DFT results

transition-state theory on rev-vdW-DF2//r2SCAN+rVV10 predicts that the reaction [C4H4N]* + HfCp(NMe2)3 → NMe2* + [C4H4N]Hf(C5H5)(NMe2)2 (HfCp(NMe2)3 = (cyclopentadienyl)tris(dimethylamido)hafnium) at a full inhibitor layer of pyrrole (bound by pyrrole + OH* → C4H4N* + H2O; 3.3 per nm²) on amorphous HfO2 with 6.7 OH per nm² (1.19 nm² cell, gas at 10 Pa) (remark: not checked against measurements; one patch of a glass that a learned potential made; with estimated vibrations) has an Arrhenius activation energy for desorption of the gaseous product at 250 °C of 0.86 eV and a base-10 logarithm of the product desorption rate constant in s⁻¹ at 250 °C of 12.9.